{"formula": "Mg2FeAsO6", "sg": "R3, No. 146", "case": "at 300 kelvin", "xc": "r2SCAN+U", "frequency at 50% cumulative lattice thermal conductivity for 100 nm grains [cm-1]": 122, "frequency at 90% cumulative lattice thermal conductivity for 100 nm grains [cm-1]": 246}
{"formula": "LiCaBi", "sg": "Pnma, No. 62", "case": "at 300 kelvin", "xc": "r2SCAN+rVV10", "frequency at 50% cumulative lattice thermal conductivity for 100 nm grains [cm-1]": 46, "frequency at 90% cumulative lattice thermal conductivity for 100 nm grains [cm-1]": 81}
{"formula": "CrSbO5", "sg": "C2/c", "case": "at 600 K", "xc": "r2SCAN+U", "frequency at 50% cumulative lattice thermal conductivity for 100 nm grains [cm-1]": 72, "frequency at 90% cumulative lattice thermal conductivity for 100 nm grains [cm-1]": 217}
{"formula": "Ba2CrN3", "sg": "P-1", "case": "at 600 K", "xc": "r²SCAN", "frequency at 50% cumulative lattice thermal conductivity for 100 nm grains [cm-1]": 52, "frequency at 90% cumulative lattice thermal conductivity for 100 nm grains [cm-1]": 401}
{"formula": "LaYTe3", "sg": "Cmcm, No. 63", "case": "at 600 kelvin", "xc": "r2SCAN+rVV10", "frequency at 50% cumulative lattice thermal conductivity for 100 nm grains [cm-1]": 60, "frequency at 90% cumulative lattice thermal conductivity for 100 nm grains [cm-1]": 141}
{"formula": "LaBiO4", "sg": "P2_1/c, No. 14", "case": "at 300 kelvin", "xc": "r²SCAN", "frequency at 50% cumulative lattice thermal conductivity for 100 nm grains [cm-1]": 62, "frequency at 90% cumulative lattice thermal conductivity for 100 nm grains [cm-1]": 171}
{"formula": "Cs2LiVS4", "sg": "Fddd, No. 70", "case": "at 300 kelvin", "xc": "r2SCAN+rVV10", "frequency at 50% cumulative lattice thermal conductivity for 100 nm grains [cm-1]": 45, "frequency at 90% cumulative lattice thermal conductivity for 100 nm grains [cm-1]": 219}
{"formula": "BeSiAsP", "sg": "Cc, No. 9", "case": "at 600 kelvin", "xc": "r²SCAN", "frequency at 50% cumulative lattice thermal conductivity for 100 nm grains [cm-1]": 108, "frequency at 90% cumulative lattice thermal conductivity for 100 nm grains [cm-1]": 203}
{"formula": "Cs2NaFeF6", "sg": "Fm-3m, No. 225", "case": "at 300 kelvin", "xc": "r2SCAN+U", "frequency at 50% cumulative lattice thermal conductivity for 100 nm grains [cm-1]": 46, "frequency at 90% cumulative lattice thermal conductivity for 100 nm grains [cm-1]": 136}
{"formula": "SrMgAsF", "sg": "P4/nmm, No. 129", "case": "at 600 kelvin", "xc": "r²SCAN", "frequency at 50% cumulative lattice thermal conductivity for 100 nm grains [cm-1]": 84, "frequency at 90% cumulative lattice thermal conductivity for 100 nm grains [cm-1]": 260}
{"formula": "Mn4Nb2O9", "sg": "P-3c1, No. 165", "case": "at 300 kelvin", "xc": "r2SCAN+U", "frequency at 50% cumulative lattice thermal conductivity for 100 nm grains [cm-1]": 73, "frequency at 90% cumulative lattice thermal conductivity for 100 nm grains [cm-1]": 184}
{"formula": "BaMo2O4(PO4)2", "sg": "P21/c", "case": "at 300 K", "xc": "r²SCAN", "frequency at 50% cumulative lattice thermal conductivity for 100 nm grains [cm-1]": 68, "frequency at 90% cumulative lattice thermal conductivity for 100 nm grains [cm-1]": 286}